Simulation summary

Calculations on Cr1 Pt10 W1 (I4/mmm, No. 139) with DFT-HSE06 (remark: doubtful) yield a magnetization M of 0.4 Bohr magnetons per atom.
With r2SCAN+D3(BJ), we obtain for SrCaSc4O8 (F-43m) a static dielectric constant ε0 of 17.
With OFR2, we obtain for Ca2PdAu (Fm-3m) a mean atomic volume of 22 Å3/atom.
Calculations on Na1 S2 Tl1 (R-3m, No. 166) with N12-SX yield a theoretical minimum direct band gap of 1.709 eV.